First-principles data

ZnIn₂Se₄ (P-42m, No. 111), at 600 kelvin | r2SCAN+rVV10 | frequency at which the normalised accumulated lattice thermal conductivity reaches 50% 38 cm-1 | frequency at which the normalised accumulated lattice thermal conductivity reaches 90% 72 cm-1
CaBi₆O₄(PO₄)₄ (P-1, No. 2) | r2SCAN | frequency ω of the strongest infrared-active mode 978 cm-1 | maximum IR mode intensity 4551 km/mol | total infrared absorption intensity 31076 km/mol | largest ω_LO among the polar modes 1119 cm-1
RbZnBe3F9 (P-6c2) | r2SCAN | 298 K rms displacement ⟨u_c²⟩^(1/2) of fluorine atoms 0.157 Å | root mean square atomic displacement (F, ⊥ c, 298 K) 0.134 Å
Sr₂MnHfSe₅ (Cmc2₁, No. 36), at 300 kelvin | r2SCAN+rVV10 | phonon thermal conductivity 1.1 W/(m·K) | k_L (no isotope scattering) 1.1 W/(m·K) | κ_L at 100 nm grain size 0.88 W/(m·K) | phonon thermal diffusivity D_ph 0.71 mm²/s | constant-volume volumetric heat capacity ρc_v 1.54 MJ/(m³ K) | heat-capacity-weighted mean anharmonic linewidth relative to frequency (%) 2.6
Sr₃In₂As₄ (Pnnm, No. 58) | r2SCAN+rVV10 | rms displacement of Sr along the a axis at 298 K 0.126 Å | b-axis RMS displacement of Sr at 298 K 0.100 Å | 298 K rms displacement ⟨u_c²⟩^(1/2) of strontium atoms 0.095 Å | rms displacement of In along the a axis at 298 K 0.104 Å | b-axis RMS displacement of In at 298 K 0.093 Å | 298 K rms displacement ⟨u_c²⟩^(1/2) of indium atoms 0.099 Å
Eu₄As₂O (I4/mmm, No. 139) | r2SCAN+rVV10 (remark: without LO-TO splitting) | maximum zone-center phonon frequency (no LO-TO splitting) 367 cm-1
CuGe2P3 (Cc) | r2SCAN | shortest Cu–P bond length 2.25 Å | shortest Ge–P bond length 2.30 Å
Y₃RhO₆ (R-3, No. 148) | r2SCAN | ε_∞ 4.57 | ionic contribution to the dielectric constant 7.66 | n 2.14 | linear birefringence 0.069 | sub-bandgap reflectance 0.131 | electronic dipole polarizability 17.7 Å³ per formula unit